Computed values

According to PBE0-D3(BJ)/SMD//B3LYP-D4, the breaking of the Ge-Si bond in a cluster model of SiGe, Ge(SiH3)2F-SiH3, on reaction with F⁻ in the aqueous phase (with 3 extra explicit water molecules and 1 M etchant, via an associative route other than the lowest route identified) (remark: this method missed its lab check; rough, as a constrained structure stands in for a saddle; ωB97M-V's barriers for Ge and SiGe are far above those from measured etch rates) has a maximum Gibbs energy rise from the reactants or any minimum to a later transition state at 25 °C of 154.6 kJ/mol.
According to PBEsol ΔSCF on r²SCAN+rVV10 geometries, an O atom (in C3H7O2Si; bonded to C and Si) of the adsorbed product of the step O-SiMe2(NMe2)* + HCOOH → O-SiMe2(O2CH)* + HNMe2 (earlier: SiMe2(NMe2)2 binds at O-H and loses NMe2 as HNMe2) on α-cristobalite SiO2(101) with 4.9 single silanols per nm² (coverage 0.61 per nm²) (remark: its lab check passed, but had no case like this; the product may have lower forms) has an O 1s core ionization energy (relative to the vacuum level of the surface with no adsorbate, calibrated using one experimental peak) of 539.56 eV and a ΔE_B(O 1s) relative to the substrate line of 1.62 eV.
At the rev-vdW-DF2 level, the reaction CH3OH* → CH3O* + H* on Al/Ir-terminated IrAl(110) (remark: not checked against measurements) shows an energy change of the surface reaction, each species adsorbed on its own of -0.70 eV.
At the r2SCAN meta-GGA level, a Zn atom (bonded to 4 O; 3.69 Å from the defect) at an O vacancy holding one H (charge -1; as H on metal; the missing O was bonded to 1 In, 1 Ga and 1 Zn; nearest metals In at 2.0 Å, Zn at 2.1 Å, Ga at 2.6 Å, Ga at 3.2 Å and Zn at 3.5 Å) in a-InGaZnO (In:Ga:Zn = 1:2:1) (remark: such values missed their lab check; a learned potential made the glass; metals trap two of the electrons, and in HSE06 such forms are almost never as stable as charge +1; includes a lasting rearrangement of the glass) shows a ⁶⁷Zn NQCC (C_Q) of -17.3 MHz and a quadrupolar asymmetry parameter η_Q of 0.55.
At the PBE0-D3(BJ) on r²SCAN+rVV10 geometries level, one H2 molecule in a-SiO2 (1 OH per 6 Si, Si36O75H6 supercell) (at the limiting constriction of one model cell, a ring with 9 Si and 9 O, centered 1.98 Å from the closest atom of the gas-free glass, tightest contact H–H at 2.04 Å) (remark: not checked against measurements; the glass is a bond-switching model) shows a permeation barrier (highest point on the lowest-barrier path through the glass, relative to the free gas) of 0.46 eV and a percolation barrier for diffusion through the glass, measured from the deepest site of 0.59 eV.
At the LAK on r²SCAN geometries level, a Ga atom (bonded to 4 O; 2.49 Å from the defect) at interstitial H (charge -1; as a hydroxyl; nearest metals Ga at 2.5 Å, Zn at 2.5 Å, In at 2.6 Å, In at 2.6 Å and Zn at 3.3 Å) in a-InGaZnO4 cooled at a rate of 3 × 10¹² K/s (remark: such values missed their lab check; a learned potential made the glass; it may ionize in a larger cell; metals trap two of the electrons, and in HSE06 such forms are almost never as stable as charge +1) shows a ⁷¹Ga C_Q of -7.0 MHz.
According to GGA-PBEsol, the band of the Ge-H stretch of GeH bonded to Ge and two Si (2 modes per cell) at the reacting site after the step H* + H* → H2(g) (with one atom from each of two neighbouring top atoms that aren't dimerised (GeH-H and GeH-H); each site atom also has an outer H) on Si(001)-(2×1):H surface (2.4 nm² per periodic cell) (remark: not checked against measurements; the product may have lower forms) has an infrared band strength per cell for out-of-plane polarisation of 41 km/mol.
According to HISS, a Br-for-O substitution in α-Al2O3 (R-3c) (M_tot = 0 μ_B at q = +5, M_tot = 1 μ_B at q = +4) (remark: it has rearranged away from the named sites; one charge is never the lowest (negative U); an unsure charge correction; this method missed its lab check) has an ε(+4/+5) − E_v of 1.79 eV and an E_c − ε(+4/+5) of 7.65 eV.